Calculated properties

1. MgNiCuSn (F-43m, no. 216): rev-vdW-DF2 volume 15.2 Å³ per atom
2. GdPt5Al2 (I4/mmm, no. 139): HSE06 density of states within about 0.2 eV of the Fermi level 0.182 states/eV per atom, spin polarisation near the Fermi level -5.81 %, shear modulus (Hill average) 73.84 GPa, Young's modulus (Hill average) 195.5 GPa, elastic constant C11 269.2 GPa, elastic constant C12 148.5 GPa
3. SrPtZnSi2 (F222, no. 22): PBEsol volume 17.9 Å³ per atom
4. MgSc2Cu (P4/mmm, no. 123): PBEsol energy of formation -0.15 eV per atom
5. Ca3AlO (Pm-3m, no. 221): PBEsol volume 21.9 Å³ per atom
6. MgSe2 (Pnnm, no. 58): r2SCAN+D3(BJ)-ATM volume 22.9 Å³ per atom
7. KLiGeF6 (P312, no. 149): PET-MAD-S 1.6 (machine-learned potential) energy of formation -3.00 eV per atom
8. W3Ge (P4/mmm): PBEsol resistivity times mean free path, ρλ (in the basal plane) 7.656 10⁻¹⁶ Ω m², resistivity times mean free path, ρλ (along c) 5.966 10⁻¹⁶ Ω m²
9. lead metatantalate (P4/mmm, no. 123), ε = +2.25% along [001], all other strain components zero: PBEsol (remark: doubtful: two programs disagree under PBEsol) lowest optical phonon at the zone centre (negative if imaginary) -79.17 cm⁻¹
10. SrZnW2O8 (I-4, no. 82): r2SCAN density 7.051 g/cm³, mean distance to the nearest neighbour 1.893 Å, lattice constant a 5.234 Å, lattice constant c 11.15 Å, mean distance from the Zn site to its 8 nearest neighbours 2.365 Å
11. LiBaOH (P4/nmm): r2SCAN lattice constant a 3.901 Å, lattice constant c 7.676 Å, density 4.586 g/cm³, mean distance to the nearest neighbour 2.112 Å
12. Cu2GaBiO6 (R3, no. 146): HSE06 volume 10.8 Å³ per atom
13. InGa3P2As2 (R3m, no. 160), sheared by +3.38% between the [0001] and [1-100] axes: HSE06 (remark: without LO-TO splitting) top optical phonon 368 cm⁻¹
14. ZrPt2S2Se4 (C2/m, no. 12): r2SCAN+D3(BJ) hole mass (harmonic mean over directions) 0.613 m_e
15. MnFe2Ni (I4/mmm), +2% biaxial strain in the (001) plane: r2SCAN (remark: doubtful: it relaxed to a cell whose proportions differ from the given one's by over 8%) net moment 2.45 μB per atom
16. Mg3CdTeS3 (R3m, no. 160), uniaxially strained by +0.5% along [11-20]: PBEsol lowest optical phonon at the zone centre (negative if imaginary) 59.84 cm⁻¹, mean electronic relative permittivity 5.115, long-wavelength refractive index (mean over directions) 2.262
17. HgIn4As4Se (R3m, no. 160): PBEsol (remark: without LO-TO splitting) top optical phonon 219 cm⁻¹
18. AlBr2I (P63/mmc, no. 194): PBEsol volume 30.6 Å³ per atom
19. Ca4TeSBr2 (P2/m, no. 10): HSE06 transverse speed of sound in a polycrystal 2.275 km/s, elastic Debye temperature 248.4 K
20. MgAg2SnS4 (I-42m, no. 121): r2SCAN mean electron mass 0.20 electron masses
21. V3Zn (Cmmm, no. 65): SevenNet-l3i5 (machine-learned potential) energy of formation -0.01 eV per atom
22. CsCdTlCl6 (P312, no. 149), (0001) biaxial strain, ε = -1.5%: r2SCAN volume 34.6 Å³ per atom
23. VMo2B2 (P4/mbm): PBEsol density of states within about 0.2 eV of the Fermi level 0.524 states/eV per atom, shear modulus (Hill average) 205.2 GPa, Young's modulus (Hill average) 504.6 GPa, elastic constant C11 588.3 GPa, elastic constant C12 155.1 GPa, elastic constant C13 186.7 GPa
24. Cd5ZnSe4Te2 (Cm, no. 8): PET-MAD-S 1.6+D3(BJ) (machine-learned potential) volume 29.3 Å³ per atom
25. ordered VSi0.5Ge0.5 (P21, no. 4): LDA density of states within about 0.4 eV of the Fermi level 0.646 states/eV per atom
26. HgRhNiIn (F-43m, no. 216): r2SCAN density 12.43 g/cm³, mean distance to the nearest neighbour 2.745 Å, lattice constant a 6.340 Å, mean distance from the Hg site to its 8 nearest neighbours 2.745 Å
27. La2AuCuGe2 (P3m1, no. 156): PBEsol bulk modulus 85 GPa
28. Y2CuPd (Fm-3m): PBEsol (remark: without LO-TO splitting) top optical phonon 169 cm⁻¹
29. CaY2AlO (P4/mmm, no. 123): HSE12s bulk modulus 79 GPa
30. gallium(III) phosphide (P42/mnm, no. 136): PET-OMAD-S (machine-learned potential) shear modulus (Hill average) 34.80 GPa, Young's modulus (Hill average) 90.17 GPa, energy relative to the zinc blende structure 81.50 meV/atom, Poisson's ratio (Hill average) 0.296, Vickers hardness (empirical estimate) 5.255 GPa, longitudinal speed of sound in a polycrystal 5.511 km/s [expt.: GaP (F-43m): shear modulus = 56.5 GPa, Young's modulus = 140 GPa, Poisson's ratio = 0.31 (single crystal), longitudinal speed of sound = 6.3 km/s; GaP (zinc-blende, F-43m): Knoop hardness = 950 kgf/mm²]
31. ordered Ba0.75Ca0.25Se (Cmmm, no. 65): HSE06 calculated smallest direct gap 2.830 eV
32. FeAuNi (I4mm, no. 107): HSE06 density of states within about 0.2 eV of the Fermi level 0.296 states/eV per atom, spin polarisation near the Fermi level -36.24 %, shear modulus (Hill average) 49.76 GPa, Young's modulus (Hill average) 131.9 GPa, elastic constant C11 272.5 GPa, elastic constant C12 38.23 GPa